{"formula": "an O vacancy near the interface of amorphous SiO2 on amorphous InGaZnO4", "case": "2.2 Å into the amorphous InGaZnO4 from interface 1, total charge +1, reaction: H in the O vacancy → the vacancy + H on a nearby anion", "xc": "HISS", "remark": "one path at one site in one model; an end point may not be fully relaxed; may include a change elsewhere in the stack; the products have a lower arrangement; not checked against measurements", "activation energy for the reverse reaction, Ea,r [eV]": 1.43, "reaction energy (negative = exothermic) [eV]": 0.29}